When the reaction cyclo[C(CHC)CHCHCHCH]* → CHCHCHC(CH)CHC* on Ru(0001) precovered with 2.0 CN per nm² (surface cell area 1.02 nm²) is calculated with optB88-vdW//rev-vdW-DF2 (remark: not checked against measurements), the reaction energy (each species adsorbed separately) is 0.61 eV. When the reaction of adsorbed Al(CH₃) with adsorbed H to form adsorbed Al and adsorbed CH₄ on Mo(110) is calculated with r2SCAN+rVV10//rev-vdW-DF2 (remark: this method puts whole depositions too far uphill), the reaction energy (each species adsorbed separately) is 0.83 eV.